Computed values

Compound  Symmetry  Case  Theory  Conduction band minimum below the vacuum level [eV]
CdHfF6 (cadmium hafnium fluoride)  Fm-3m, cubic  (001) surface, slab thickness = 12.6 Å  DFT (PBEsol)  4.4